Calculated properties

RhPt3 in Fmmm | r2SCAN+SOC | atomic volume: 14.9 Å^3/atom
trigonal Al3Cu2 in P-3m1, no. 164 | EAM (force field) | atomic volume: 13.7 Å^3/atom
orthorhombic MoZrSi in Pnma, no. 62 | r2SCAN | atomic volume: 16.9 Å^3/atom
cubic strontium hexafluorotitanate in Fm-3m, no. 225 | PBEsol | atomic volume: 19.5 Å^3/atom
monoclinic Al5Ti2 in C2/m, no. 12 | r2SCAN | atomic volume: 16.3 Å^3/atom
monoclinic Cu2BaGe in C2/m, no. 12 | PBEsol | atomic volume: 21.4 Å^3/atom
monoclinic WNbGe4 in C2/m, no. 12 | SevenNet-l3i5 (machine-learned potential) | atomic volume: 15.9 Å^3/atom
monoclinic AlSc2Ca2Se6 in C2/m, no. 12 | PET-MAD-S 1.6 (machine-learned potential) | atomic volume: 24.2 Å^3/atom
orthorhombic Ga9Cd2ZnLa3 in F222, no. 22 | PBEsol (remark: doubtful: it relaxed to a cell whose proportions differ from the given one's by over 8%) | atomic volume: 20.3 Å^3/atom
TaNbCr2B4 in Cm | r2SCAN | atomic volume: 9.9 Å^3/atom
Hg3Zn2Te5 in R3m | HSE06 | atomic volume: 32.8 Å^3/atom
monoclinic Al4Au3Pd in Cc, no. 9 | BEEF-vdW | atomic volume: 17.4 Å^3/atom